Compound	Symmetry	System	Theory	Remark	Result
LaAuN	P4/nmm	-	DFT-r2SCAN	-	formation energy per atom -1.06 eV atom⁻¹
ScTe	P4/nmm	(110) surface, 8.4 Å film	DFT-r2SCAN	doubtful	workfunction 3.27 eV
intermetallic NaBi<sub>2</sub>	Fd-3m, no. 227	-	DFT-PBEsol	doubtful	electronic density of states near the Fermi level (within about 0.4 eV) 0.565 states/eV per atom
MgBe2N2	P-3m1	(10-11) surface, 9.1 Å film	DFT-HSE06	-	IP 4.68 eV
ZrGe2Si3N8	Imm2	As substituting for N (next to 1 Ge and 3 Si), 1 in 16	DFT-HSE06	doubtful: it includes the strain energy of another functional's geometry	substitution energy E<sub>sub</sub> 3.76 eV
AgSnSb	F-43m	(110) surface, 11.9 Å film	LAK	doubtful	workfunction 4.31 eV
intermetallic Ca<sub>2</sub>Ir<sub>2</sub>Ni	Immm, no. 71	-	DFT (LDA)	doubtful: it includes the strain energy of another functional's geometry	formation energy per atom -0.33 eV atom⁻¹
MnFeS2	P-4m2	sheet, 1 layer	rVV10	doubtful	calculated bandgap 0.00 eV
intermetallic NbRh<sub>5</sub>	-	(100)-oriented film, ≈8-Å-thick layer	DFT-PBEsol	-	workfunction 4.86 eV
CoPd2Al3	P4/mmm	(110) surface, 4.1 Å film	DFT-PBEsol	-	workfunction 4.84 eV
silver mercury aluminum selenide AgHg<sub>2</sub>AlSe<sub>4</sub>	I-42m, no. 121	(100) surface, 9.0 Å thick film	DFT-HSE06	-	CBM depth below vacuum 4.43 eV
intermetallic PtPd<sub>3</sub>Bi<sub>8</sub>	R-3, no. 148	substitutional cadmium impurity at the bismuth site (next to 1 Bi and 3 Pd), 1 out of 16	DFT-PBEsol	-	substitution energy E<sub>sub</sub> 0.54 eV
Ca3RhIn3Ge2	P-62m	(10-10) surface, 12.7 Å film	WC	-	electronic density of states near the Fermi level (within about 0.2 eV) 0.650 states/eV per atom
Mo8P5	Pm	neutral Mo vacancy (site 3 of 8), 26-atom cell, Mo-rich	DFT-HSE06	doubtful: it includes the strain energy of another functional's geometry	E<sub>f</sub> 2.03 eV
intermetallic Y<sub>4</sub>RuCu<sub>2</sub>Zn	R-3m, no. 166	(11-20) surface, 12.2 Å thick film	DFT-HSE06	-	calculated bandgap 0.00 eV
niobium platinum germanide NbPtGe	P-6m2, no. 187	-	MS-PBEl	doubtful: it includes the strain energy of another functional's geometry	formation energy per atom -0.58 eV atom⁻¹